| crystal | space group | case | theory | remark | result |
|---|---|---|---|---|---|
| tetragonal BiYO₄ | I4₁/amd | - | GGA-PBEsol | doubtful | hole effective mass mh* harmonically averaged over directions 1.548 m₀ |
| rhombohedral SnSi₇C₈ | R3m | (0001) plane strained biaxially by +2%, remaining dimensions unchanged | r²SCAN | - | hole effective mass mh* harmonically averaged over directions 0.613 m₀; strain energy per atom 14.73 meV/atom; mean in-plane stress (negative in compression) 10.38 GPa |
| orthorhombic MoS₃ | Pnma | +2.4% biaxial strain parallel to (001) | r2SCAN+rVV10 | - | hole effective mass mh* harmonically averaged over directions 1.146 m₀; strain energy per atom 4.912 meV/atom; mean in-plane stress (negative in compression) 1.441 GPa |
| Cs2CdClI3 | Immm | - | r²SCAN | doubtful | hole effective mass mh* harmonically averaged over directions 1.473 m₀ |
| Cd3Pb3S2Se4 | P3m1 | - | r²SCAN | - | hole effective mass mh* harmonically averaged over directions 1.006 m₀ |
| monoclinic C₅FeSe₅ | C2/c | - | LDA+U | - | hole effective mass mh* harmonically averaged over directions 0.868 m₀ |
| Na3AuS2 | R32 | on the lattice of Ag3AuS2 | SG4 | - | hole effective mass mh* harmonically averaged over directions 1.280 m₀ |
| rhombohedral C₃H₁₂AlN | R3m | +2.4% biaxial strain parallel to (11-20) | r2SCAN+D3(BJ) | doubtful | hole effective mass mh* harmonically averaged over directions 3.364 m₀ |